First-principles data

## RuCp2 adsorbed on bare Si(111), with adatoms and rest atoms (2×2), undissociated, 0.65 molecules/nm²
r²SCAN+rVV10 results
remark: partly dissociated, with a bond stretched by over 18%
shortest bond from adsorbate Ru to surface Si: 2.27 Å
shortest bond from adsorbate C to surface Si: 1.94 Å
largest change in Ru-C bond length on adsorption: 1.760 Å
largest change in C-C bond length on adsorption: 0.102 Å
largest change in C-H bond length on adsorption: 0.022 Å